DFT results

| Crystal | Space group | Case | Method | Work function [eV] |
|---|---|---|---|---|
| PtSe2 | - | Bi on the Pt site in a sheet, 25% Bi | LDA | 5.20 |
| ZrTiN2 (010) | Pmmn, orthorhombic | 8.8 Å film | PBEsol | 2.49 |
| GeSi2C2Sn (100) | Imm2, orthorhombic | 7.8 Å film | PBEsol | 4.62 |
| MnFeCl4 | C2/m, monoclinic | sheet, 1 layer | rev-vdW-DF2 | 5.77 |